Simulation summary

compound & space group & system & functional & remark & result \\
\hline
ordered Mg$_{0.5}$Zn$_{0.5}$O & P4/mmm & - & an optimally tuned hybrid (PBE-based, with a spin-orbit correction) & - & calculated excess of the least direct gap over the band gap, by the optimally tuned hybrid 1.16 eV \\
RuOs3P8 & P2/m & - & DFT-r2SCAN & - & net magnetic moment 0.00 μB/atom \\
ErCuO2 & P63/mmc & - & DFT-HSE06 & 4f levels left out & calculated least direct gap 4.09 eV; calculated band gap with spin-orbit coupling 3.97 eV \\
B$_8$SbAs$_5$P$_2$ & Pm & - & DFT-r2SCAN & - & formation energy -0.11 eV/atom \\
cesium zirconium telluride (CsZr$_3$Te$_2$) & P4/mmm & - & rev-vdW-DF2 & - & volume 27.8 Å³/atom \\
Be3AsN & Pm-3m & - & DFT-r2SCAN & - & calculated band gap 1.20 eV \\
yttrium scandium oxide (YSc$_3$O$_6$) & P2$_1$/m & - & DFT-HSE06 & - & calculated band gap 4.27 eV \\
lanthanum protactinium titanium nitride (LaPaTiN$_3$) & Imm2 & - & DFT-r2SCAN & - & formation energy -1.64 eV/atom \\
Fe-Ga compound FeGa$_4$ & P4/mmm & (110) face & DFT-r2SCAN & - & surface energy 0.58 J/m2 \\
Ge$_4$Se & Cmcm & - & r²SCAN+rVV10 & - & bulk modulus 47 GPa \\
MgZrS3 & R-3 & - & r²SCAN+rVV10 & - & shear modulus 35 GPa; Young's modulus 92 GPa \\
YIrC$_4$N$_4$ & I4/m & - & r²SCAN+rVV10 & - & bulk modulus 20 GPa \\
Al12C5S8 & I-4 & - & r²SCAN+rVV10 & - & formation energy -0.83 eV/atom \\
AlZr2SiTe2 & P-4m2 & - & DFT-r2SCAN & - & density 5.87 g/cm³; energy above competing phases 95 meV/atom; cohesive energy 4.82 eV/atom; states at Fermi level 0.26 per eV per atom \\
Ta-Ni-Pd compound Ta$_2$Ni$_3$Pd$_3$ & P4mm & (100) face, spin polarization neglected & DFT-r2SCAN & - & surface energy 2.48 J/m2 \\
CsSc12Se15 & P-62m & - & DFT-r2SCAN & - & formation energy -1.88 eV/atom \\
Ta2Fe3Ge2 & R3m & - & DFT-r2SCAN & - & shear modulus 125 GPa; Young's modulus 317 GPa \\
pyrochlore Hf$_2$Y$_2$O$_7$ & - & - & DFT-HSE06 & without LO-TO splitting & highest zone-center phonon frequency 806 cm-1 \\
barium beryllium indium selenide (Ba$_2$BeIn$_2$Se$_6$) & Cc & (201) face & r²SCAN+rVV10 & - & surface energy 0.39 J/m2 \\
CaOsSi2 & Cmcm & - & DFT-r2SCAN & - & shear modulus 34 GPa; Young's modulus 90.1 GPa \\
HgSn8Se8 & P213 & no spin & r²SCAN+rVV10 & - & formation energy -0.37 eV/atom \\
cobalt antimonide (CoSb$_2$) & P2$_1$/c & - & DFT-r2SCAN & - & shear modulus 57 GPa; Young's modulus 145 GPa \\
La$_3$NaSiSe$_3$ & I4$_1$32 & - & DFT-r2SCAN & - & volume 29.3 Å³/atom \\
Zn$_{10}$LiCs$_8$AsS$_{16}$ & P1 & Na-on-Zn substitution & r²SCAN, against HSE06's band edges & - & defect's acceptor level, above the valence-band top 1.17 eV; defect's deepest level, from the nearer band edge 1.17 eV \\